Within r2SCAN meta-GGA, monoclinic ZnCd5Te6 (C2/m, monoclinic) is found to have an average distance from the Zn site to its 2 nearest neighbors of 2.598 angstrom.
Within rev-vdW-DF2, Sn3ZnO4 (Cm) is found to have an average distance from the Zn site to its 2 nearest neighbors of 2.044 angstrom.
Within DFT (PBEsol), brannerite-type ZnV2O6 (C2/m) is found to have an average distance from the Zn site to its 2 nearest neighbors of 1.960 angstrom.